DFT results

TiIrGa5 in P4/mmm; DFT (LDA); calculated bandgap energy 0.0 eV